First-principles data

Task: estimate the r2SCAN result for NaLa$_3$SiS$_3$ [I4$_1$32].
Answer: magnetization M 0.0 μB/atom

Task: estimate the r2SCAN0 result for Sr$_8$Ca$_7$AgO$_{16}$ [C2/m].
Answer: magnetization M 0.0 μB/atom

Task: estimate the r2SCAN result for Ba$_2$HgO$_3$ [R$\bar{3}$m].
Answer: magnetization M 0.0 μB/atom

Task: estimate the G₀W₀@r2SCAN result for InBrF$_2$ [Imma].
Answer: theoretical fundamental band gap from G₀W₀ 3.10 eV

Q: What does r2SCAN give for GaAl$_5$Sb$_2$As$_4$ [P$\bar{4}$m2]?
A: The high-frequency dielectric constant ε$_∞$ (r2SCAN) is 9.48.

Q: What does PBEsol give for La$_3$Mg$_3$Ni$_2$Zn [P$\bar{6}$2m]?
A: The bulk modulus is 57 GPa.

Task: estimate the r2SCAN+rVV10 result for CaCO$_3$·H$_2$O [Cmcm].
Answer: heat of formation -1.9 eV/atom

Q: What does r2SCAN give for Mn$_8$Ir$_9$Au$_5$Al$_4$ [Amm2]?
A: The density ρ is 14.25 g cm⁻³, the energy above the convex hull of competing phases is 45 meV/atom, the cohesive energy E$_c$ is 5.23 eV/atom and the Fermi-level density of states is 0.32 per eV per atom.

Task: estimate the r2SCAN result for Ta$_2$Ag$_2$Al$_2$C [R$\bar{3}$m].
Answer: heat of formation -0.3 eV/atom

Task: estimate the r2SCAN result for Cu$_3$CrS$_4$(311) surface [P$\bar{4}$3m].
Answer: surface formation energy 0.6 J m-2

Q: What does HSE06 give for Mg$_2$PtSn$_2$O$_8$ [C2/m]?
A: The volume per atom is 12 Å³/atom.

Q: What does r2SCAN give for MgZr$_3$N$_4$ [P6$_3$/mmc]?
A: The shear modulus G is 153 GPa and the E-modulus is 372 GPa.

Task: estimate the r2SCAN+rVV10 result for RbCu2TaTe4 [Ama2] (elements: metals) (remark: another defect is cheaper).
Answer: minimum site-exchange energy of two unlike atoms 2.34 eV

Task: estimate the r2SCAN result for TiTa4Re4Os [R-3m].
Answer: magnetization M 0.0 μB/atom

Task: estimate the r2SCAN+rVV10 result for a neutral Te vacancy in LiSr4BiTe3 [P4/nmm] (Te-rich).
Answer: E$_{form}$ 4.6 eV

Q: What does HSE06 give for Cs2BaCaH6 [Fm-3m]?
A: The theoretical minimum direct energy gap is 3.65 eV and the theoretical band gap including spin-orbit coupling is 3.64 eV.

Task: estimate the r2SCANh result for Sr$_{16}$Bi$_7$PdSc$_7$HfO$_{48}$ [P$\bar{1}$].
Answer: volume per atom 14 Å³/atom

Task: estimate the r2SCAN result for Hf$_4$C$_2$N [C2/m].
Answer: heat of formation -1.2 eV/atom

Q: What does optB86b-vdW give for B2S3 [P-62c]?
A: The density ρ is 1.84 g cm⁻³.
In the lab, B2S3 (monoclinic, P21/c) shows a density of 1.95 g/cm³ (directly measured density).

Q: What does r2SCAN+U give for NiMn$_2$TiO$_6$ [R$\bar{3}$]?
A: The bulk modulus is 189 GPa.

Task: estimate the r2SCAN+rVV10 result for ordered Ge$_{0.25}$Si$_{0.75}$C(10$\bar{1}$3) surface [P6$_3$mc] (remark: may be polar).
Answer: surface formation energy 3.5 J m-2

Task: estimate the r2SCAN result for Y9Al [Cmmm].
Answer: bulk modulus 43 GPa

Q: What does r2SCAN give for Zn4Po3Se [I-42m]?
A: The volume per atom is 29 Å³/atom.

Task: estimate the r2SCAN result for the (10-11) surface of LaPtP [P-6m2].
Answer: surface formation energy 1.0 J m-2